First-principles data

When the Ba4SbTe2Br (1 0 0) surface (#139) (film thickness 10.3 Å) is calculated with HSE, the computed smallest direct gap is 1.296 eV.

When the (010) surface of In2Al2PSb3 (Cm) (6.6 Å film) is calculated with HSE, the computed smallest direct gap is 0.903 eV.

When zinc hafnium nitride (ZnHfN2) (#156) is calculated with HSE12, the computed smallest direct gap is 4.104 eV.

We ran HISS on the (0 1 0) surface of zirconium tin oxide (ZrSnO4) (#15) (film thickness 10.6 Å) and found that its computed smallest direct gap is 5.894 eV.

We ran r²SCAN on rubidium silver carbide (RbAgC2) (#123) and found that its computed smallest direct gap is 2.948 eV.

We ran HSEsol on the (11-20) surface of Pb3Sn2Se2Te3 (R3m) (8.8 Å film) and found that its computed smallest direct gap is 1.232 eV.

We ran vdW-DF2 on the (110) surface of Cs3Au2Br (P4/mmm) (8.9 Å film) and found that its computed smallest direct gap is 2.186 eV.

When In2GeS (I-42d) is calculated with sX-LDA, the computed smallest direct gap is 0.190 eV.

When Sr2NF (Fd-3m) is calculated with r2SCAN+D4, the computed smallest direct gap is 1.775 eV.

We ran HSE on the (1 0 0) surface of copper indium aluminum sulfide (Cu2InAlS4) (#121) (film thickness 8.1 Å) and found that its computed smallest direct gap is 1.602 eV.

When RbAlSbH (#160) is calculated with r²SCAN, the computed smallest direct gap is 2.257 eV.

When the (1 0 0) surface of Sc2Te3 (scandium sesquitelluride) (#70) (film thickness 4.1 Å) is calculated with HSEsol, the computed smallest direct gap is 1.559 eV.

We ran PBEsol+D3(BJ) on a (11-20) surface slab of potassium zinc phosphide (KZnP) (thickness of about 8 Å, with substitution of the outermost K by Cs) and found that its computed smallest direct gap is 1.253 eV.

We ran MGGAC on the (1 0 0) surface of In2S3 (indium sulphide) (#44) (film thickness 11.8 Å) and found that its computed smallest direct gap is 2.721 eV. Experiment gives bulk In2S3 (β, I41/amd) a smallest direct gap of 2.03 eV (300 K, optical).

We ran v2-sregTM on the (1 0 1) surface of PdSe (palladium monoselenide) (#131) (film thickness 6.3 Å) and found that its computed smallest direct gap is 0.508 eV.

When strontium chromium nitride (Sr2CrN3) (#2) is calculated with r²SCAN, the computed smallest direct gap is 1.015 eV.